At the HISS level, an H interstitial defect near the Al$_{2}$O$_{3}$–GaN(0001) interface (1.3 Å inside GaN from interface 1, where its (0001) Ga face meets Al$_{2}$O$_{3}$, bonds to 1 N in charge state +1 and to 1 Ga in charge state -1) (remark: one site in one model; shallow levels aren't counted; its depth differs with its charge) shows a stable charge with the Fermi level at the VBM of GaN of 1 e and a stable charge with the Fermi level at the CBM of GaN of -1 e.
At the TASK level, interstitial H near the interface of SiO2 on the polar faces of GaN (2.2 Å into the GaN from interface 2, the N face, (000-1), of GaN against SiO2, bonded to 1 N at charge +1, bonded to 3 Ga at charge -1) (remark: one site in one model; shallow levels aren't counted) shows a stable charge with the Fermi level at the VBM of GaN of 1 e and a stable charge with the Fermi level at the CBM of GaN of -1 e.